{"compound": "α-cristobalite SiO2(101) surface with a single-silanol density of 4.9 nm⁻²", "system": "reaction O-SiH2Me* + O3 → O-SiH2(OOOMe)* (oxidant's insertion; following O-H* + SiH3Me → O-SiH2Me* + H2; the grafted Si is bonded to one O of the surface), 1.63 nm² cell", "method": "transition-state theory on rev-vdW-DF2//r²SCAN+rVV10", "remark": "not checked against measurements; a lower path may exist; one determinant describes ozone poorly", "log k (base 10, s⁻¹) referenced to the adsorbed state, T = 300 °C": 5.1, "log k (base 10, s⁻¹) referenced to the adsorbed state, T = 400 °C": 6.1}